{"formula": "YPd3Al2", "sg": "P6/mmm", "xc": "PBEsol+DMFT", "largest lasting magnetic moment of any d shell in the paramagnetic regime [Bohr magnetons]": 0.011, "maximum equal-time d-shell moment [Bohr magnetons]": 0.706, "effective mass enhancement": 1.011}
{"formula": "CsK₂P", "sg": "Fm3̄m", "xc": "PBEsol", "min. optical phonon freq. at Γ (imag. as negative) [cm^-1]": 67.97, "birefringence Δn (ne − no)": 0.000}
{"formula": "Rb₃In₂I₅", "sg": "C2/m", "xc": "PBEsol", "bulk elastic modulus [GPa]": 14}
{"formula": "BiInSe3", "sg": "P21/m", "xc": "HSE06", "V/N [Å³/atom]": 28.8}
{"formula": "Li₄TiSnN₄", "sg": "C2/m", "xc": "RPA@r2SCAN", "remark": "doubtful: the cell and its end members may not have kept one structure", "ΔE_mix vs. P3̄m1 Li₂TiN₂ and P3̄m1 Li₂SnN₂ [meV per atom]": 55.71}
{"formula": "Li₂PbGeCl₆", "sg": "R3", "xc": "MACE-MPA-0 (machine-learned potential)", "elastic modulus C44 [GPa]": 6.15, "Hill-averaged Poisson ratio": 0.297, "aggregate compressional wave velocity VP [km s⁻¹]": 2.586, "shear sound speed (polycrystalline) [km s⁻¹]": 1.390, "θD from the mean sound velocity [K]": 157.3}
{"formula": "CaAlIn", "sg": "I4/mmm", "xc": "PBEsol", "product of resistivity and electron mean free path in the ab plane [10⁻¹⁶ Ω m²]": 14.04, "ρ × λ parallel to the c axis [10⁻¹⁶ Ω m²]": 23.49, "Hill-averaged Poisson ratio": 0.254, "aggregate compressional wave velocity VP [km s⁻¹]": 4.417, "shear sound speed (polycrystalline) [km s⁻¹]": 2.536, "θD from the mean sound velocity [K]": 288.5}
{"formula": "PbCd2ZnSe4", "sg": "Pm", "case": "-1.2% biaxial strain in the (001) plane", "xc": "SevenNet-0 (machine-learned potential)", "remark": "without LO-TO splitting", "highest-frequency Γ mode without LO–TO splitting [cm^-1]": 177}
{"formula": "CuIn₃P₂Se₂", "sg": "P4̄m2", "xc": "HSE06", "calculated bandgap [eV]": 0.89}
{"formula": "Cd₃Hg₃S₂Se₄", "sg": "P3m1", "xc": "PBEsol", "bulk elastic modulus [GPa]": 54}
{"formula": "Cs₂MgSiS₄", "sg": "I4̄2m", "xc": "r2SCAN+D3(BJ)-ATM+SOC", "directional harmonic mean hole mass ⟨1/mh*⟩⁻¹ [m_e]": 1.692}
{"formula": "Pt₂CuGa", "sg": "Pmmm", "xc": "WC", "formation enthalpy [eV/atom]": -0.43}
{"formula": "ZrVRu₂", "sg": "P4/mmm", "xc": "HISS", "calculated bandgap [eV]": 0.00}
{"formula": "InGaAsSb", "sg": "Cc", "xc": "r2SCAN", "calculated bandgap [eV]": 0.20}
{"formula": "HfSn₂S₅Se", "sg": "Cm", "xc": "r2SCANh", "calculated bandgap [eV]": 1.39}
{"formula": "Ag₂TeI₄", "sg": "I4/m", "case": "(100) biaxial strain, ε∥ = +1.6%, ε⊥ = 0", "xc": "r2SCAN", "strain-induced change in total energy [meV per atom]": 1.742, "half-trace of the in-plane stress tensor (compression negative) [GPa]": 0.442}
{"formula": "ZnHg4Se2Te3", "sg": "I-4m2", "xc": "r2SCAN", "min. optical phonon freq. at Γ (imag. as negative) [cm^-1]": 12.84}
{"formula": "TlCdInI₂Br₄", "sg": "C2", "xc": "r2SCAN", "unit-cell edge length a [Å]": 7.352, "unit-cell parameter b [Å]": 12.31, "cell length c [Å]": 7.433, "crystal density [g/cm^3]": 4.974, "mean nearest-neighbor separation [Å]": 2.831, "β (conventional cell) [deg]": 94.02}
{"formula": "aluminum vanadate", "sg": "F4̄3m", "case": "(001) biaxial strain, ε∥ = +2%, ε⊥ = 0", "xc": "MS2", "calculated minimum direct energy gap [eV]": 3.681}
{"formula": "tantalum nitride", "sg": "P6̄2m", "case": "(0001) plane strained biaxially by -1.6%", "xc": "PET-OMat-S (machine-learned potential)", "strain-induced change in total energy [meV per atom]": 12.24, "half-trace of the in-plane stress tensor (compression negative) [GPa]": -10.82}
{"formula": "ZrNi₂In", "sg": "P6₃/mmc", "xc": "PBEsol", "electronic DOS in a window of about ±0.2 eV centered on the Fermi energy [states/eV per atom]": 0.660, "G_VRH [GPa]": 59.12, "Hill Young's modulus EH [GPa]": 157.2, "elastic modulus C11 [GPa]": 242.5, "elastic modulus C12 [GPa]": 121.8, "elastic modulus C13 [GPa]": 104.7}
{"formula": "Pt5Tl", "sg": "Cmmm", "xc": "LDA", "V/N [Å³/atom]": 15.7}
{"formula": "BeCd₃SeTe₃", "sg": "Cm", "xc": "PET-OMAD-S (machine-learned potential)", "bulk elastic modulus [GPa]": 45}
{"formula": "CsRbGe₂F₆", "sg": "Pm", "xc": "HSE06", "calculated minimum direct energy gap [eV]": 4.998}